Crystal & Symmetry & Case & Theory & Remark & Substitution energy E$_{sub}$ [eV] \\
\hline
AuNiBi & F$\bar{4}$3m, no. 216 & Zn-for-Ni substitution (ZnNi), 1 out of 8 & BLYP & doubtful: it includes the strain energy of another functional's geometry & -0.37 \\
AgZn$_2$MnS$_4$ & I$\bar{4}$2m, no. 121 & In-for-Zn substitution (InZn), 1 out of 8 & r2SCAN & - & -0.40 \\
YRu2Ga2B & P4/mmm & Cu substituting for Ru, 1 in 8 & PBEsol & - & 1.39 \\
Ti$_3$NbGe$_5$Si$_3$ & P2, no. 3 & Bi-for-Ge substitution (BiGe) (next to 4 Ge, 1 Nb, 5 Si and 4 Ti), 1 out of 15 & PET-OMAD-S (machine-learned potential) & - & 1.72 \\
anticotunnite Mg$_2$Si & - & Cd-for-Mg substitution (CdMg) (13-fold site), 1 out of 32 & PBEsol & - & 0.62 \\
V$_3$W$_3$Mo & P$\bar{1}$, no. 2 & Fe-for-Mo substitution ($\mathrm{Fe_{Mo}}$), 1 out of 4 & HSE06 & doubtful: it includes the strain energy of another functional's geometry & 1.57 \\
SrCuBi & R3m, no. 160 & Ag-for-Cu substitution (AgCu) (7-fold site), 1 out of 8 & mBEEF & doubtful: it includes the strain energy of another functional's geometry & -0.18 \\
NbMo$_3$Se$_6$Te$_2$ & P1, no. 1 & Cl-for-Se substitution (ClSe) (site 1 of 6), 1 out of 12 & r2SCAN+D3(BJ)-ATM & doubtful: it includes the strain energy of another functional's geometry & 0.46 \\
Ge7S2Se4Te & R3m & Sb substituting for Te, 1 in 4 & HSE06 & - & 0.68 \\
Y$_6$FeIn$_2$ & P$\bar{6}$2m, no. 189 & Ga-for-In substitution (GaIn), 1 out of 6 & MACE-MPA-0 (machine-learned potential) & - & -0.11 \\
BeSnPAs & I2$_1$2$_1$2$_1$, no. 24 & Ga-for-Sn substitution (GaSn), 1 out of 8 & HSE06 & doubtful: it includes the strain energy of another functional's geometry & 0.23 \\
Mo$_6$CoAg & Pm$\bar{3}$, no. 200 & Pt-for-Ag substitution (PtAg), 1 out of 4 & PET-OMat-S (machine-learned potential) & - & -2.21 \\
Pb3O4 & Pbam & Ca substituting for Pb (site 2 of 2), 1 in 12 & r2SCAN+rVV10 & doubtful: it includes the strain energy of another functional's geometry & -3.71 \\
corundum-type In$_2$S$_3$ & - & Nb-for-In substitution (NbIn), 1 out of 12 & r2SCAN & - & -0.45 \\
Ti$_2$PtNiGe$_2$ & P$\bar{4}$m2, no. 115 & Bi-for-Ge substitution (BiGe), 1 out of 8 & BEEF-vdW & doubtful: it includes the strain energy of another functional's geometry & 1.70 \\
ZrTa$_2$N & P4/nmm, no. 129 & B-for-N substitution (BN), 1 out of 8 & HSE06 & - & 2.17 \\
CaCuO2 & P4/mmm & Zr substituting for Ca, 1 in 8 & SCAN+rVV10 & doubtful: it includes the strain energy of another functional's geometry & -1.78 \\
Ti$_4$O$_5$ & I4/m, no. 87 & vanadium-for-Ti substitution, 1 out of 16 & PBEsol & doubtful & 1.68 \\
Ga2Al2BAs5 & R3m & Ge substituting for Al (site 2 of 2), 1 in 8 & LDA & doubtful: it includes the strain energy of another functional's geometry & 1.64 \\
MgTiF$_6$ & R$\bar{3}$, no. 148 & Zr-for-Ti substitution (ZrTi), 1 out of 4 & PBEsol & - & -1.43 \\
UAsSb & P4/nmm, no. 129 & Sn-for-As substitution (SnAs), 1 out of 8 & LDA & doubtful: it includes the strain energy of another functional's geometry & 2.00 \\
CaZnIn$_5$ & P4/mmm, no. 123 & Ga-for-In substitution (GaIn) (12-fold site), 1 out of 20 & HSE06 & - & 0.25 \\
MoSi2-type Au$_2$Al & - & Pd-for-Al substitution (PdAl), 1 out of 9 & AM05 & doubtful: it includes the strain energy of another functional's geometry & 0.83 \\
2H-CuAlO$_2$ & - & As-for-Al substitution (AsAl), 1 out of 8 & HSE06 & - & 7.73 \\
Nb$_6$MoCr & I4/mmm, no. 139 & Cu-for-Cr substitution (CuCr), 1 out of 4 & r2SCAN+rVV10 & - & -0.16 \\
SrAuSi & P$\bar{6}$m2, no. 187 & Li-for-Au substitution (LiAu), 1 out of 8 & rev-vdW-DF2 & doubtful: it includes the strain energy of another functional's geometry & 1.30 \\
Sn3Ge5 & Fmm2 & Si substituting for Ge (site 2 of 3), 1 in 20 & LDA & - & 0.16 \\
rock-salt InP & - & Ca-for-In substitution (CaIn), 1 out of 16 & r2SCAN+SOC & - & -1.93 \\
hexagonal Sb$_2$Te & P$\bar{3}$m1, no. 164 & Co-for-Sb substitution (CoSb) (site 3 of 3), 1 out of 24 & HSE06 & doubtful: it includes the strain energy of another functional's geometry & 2.07 \\
NiAs-type PtSn & P6$_3$/mmc, no. 194 & Au-for-Sn substitution (AuSn), 1 out of 16 & WC & doubtful: it includes the strain energy of another functional's geometry & 1.28 \\
Ta2GaC MAX phase & P63/mmc & P substituting for C, 1 in 8 & HSE06 & doubtful & 2.41 \\
NiAu$_7$ & Fm$\bar{3}$m, no. 225 & Pd-for-Au substitution (PdAu) (next to 10 Au and 2 Ni), 1 out of 28 & HSE06 & - & -0.39 \\